{"formula": "diamond (carbon)", "case": "titanium in an interstitial position (Tiᵢ), zero net charge", "xc": "PBEsol", "remark": "from a small supercell, whose images affect the defect strongly", "distance from Ti to C (the 8th to 10th nearest C) [Å]": 2.04, "stretching force constant between Ti and C (the 8th to 10th nearest C) [eV/Å²]": 15.4}
{"formula": "β-silicon carbide", "case": "titanium incorporated on the carbon sublattice (Ti_C), net charge +2, off-centre Ti in the optimised geometry, akin to an interstitial with an adjacent vacancy", "xc": "HSE06", "remark": "from a small supercell, whose images affect the defect strongly", "distance from Ti to C (the 3 nearest C among the neighbors of Ti and of its starting site) [Å]": 2.07, "stretching force constant between Ti and C (the 3 nearest C among the neighbors of Ti and of its starting site) [eV/Å²]": 9.0, "distance from Ti to Si (the 3 nearest Si among the neighbors of Ti and of its starting site) [Å]": 2.28, "stretching force constant between Ti and Si (the 3 nearest Si among the neighbors of Ti and of its starting site) [eV/Å²]": 15.7, "distance from Ti to Si (the 4th nearest Si among the neighbors of Ti and of its starting site) [Å]": 3.16, "stretching force constant between Ti and Si (the 4th nearest Si among the neighbors of Ti and of its starting site) [eV/Å²]": -0.3}